First-principles data

Task: estimate the r2SCAN result for an Ir₂Si(013) slab (Pnma).
Answer: work function 5.21 eV

Q: What does r2SCAN give for RbCdAs (P6₃/mmc)?
A: The energy of formation is -0.53 eV/atom.

Q: What does r2SCAN give for CaIr₂B₂ (Fddd)?
A: The net moment is 0.00 μB/atom.

Task: estimate the PBE result for the oxygen-bridged dimer NC–Si(NH)–O–Si–Br on a surface strained by +1%.
Answer: strain and crowding energy 1.06 eV per dimer and ionisation energy 6.69 eV

Task: estimate the r2SCAN result for the (001) surface of KAlSi (P4/nmm).
Answer: work function 1.46 eV

Q: What does rev-vdW-DF2 give for Li₂Tl₂OBr₂ (I4/mmm)?
A: The theoretical band gap is 2.24 eV.

Task: estimate the r²SCAN+rVV10, against HSE06's band edges result for Te vacancy in YAgTe2 (P3m1).
Answer: defect's donor level, below the conduction-band bottom 1.43 eV and distance of the deepest defect level from a band edge 0.29 eV

Q: What does our DFT code (PBEsol) give for Si: the Si(001) surface with 1 B and 1 C added, structure bf6501?
A: The energy from the start is -1.85 eV.

Task: estimate the VASP (PBEsol with hybrid band edges) result for niobium-doped MoSe₂ with a dopant concentration of 10^19.8 cm⁻³, grown at 1100 °C and anion share 0.76.
Answer: log10 of the holes per cm³ 18.83, log10 of the solubility per cm³ 20.77 and supersaturation -0.672 eV

Task: estimate the r2SCAN result for Zr₃Al₅Sn₂ (Cmmm).
Answer: shear modulus 73 GPa and Young's modulus 177 GPa

Q: What does r2SCAN give for CsZnSnF₅ (P-1)?
A: The density is 4.63 g/cm³, the energy above competing phases is 50 meV/atom and the cohesive energy is 3.84 eV/atom.

Task: estimate the VASP (PBE, initial state) result for the H₂N–Si–CH₂–Si–OH surface dimer under +0.5% strain.
Answer: Si 2p shift of the left atom 0.43 eV and Si 2p shift of the right atom 0.11 eV